Computed values

We ran LAK + Boltzmann transport with a constant relaxation time on δ-TaN (space group Fm-3m) (r2SCAN structure) (remark: the same calculation in r2SCAN missed its lab check on Hall coefficients for a constant mean free path; the lattice has imaginary phonons at 295 K in one or more functionals) and found that its ordinary RH at 295 K (low-field limit, negative if electron-like) is -0.554 ×10⁻¹⁰ m³/C.
When the gas-phase reaction cyclo[CH(CH3)CH2CH2CH2CH2CH2] → cyclo[C(CH3)CH2CH2CH2CH2CH2] + H is calculated with a collision-limit estimate on PBE0-D3(BJ) with Lindemann falloff (remark: not checked against measurements), the log10 of an upper bound on the rate constant in s⁻¹ at 300 °C, in 100 Pa of N₂ is -17.6.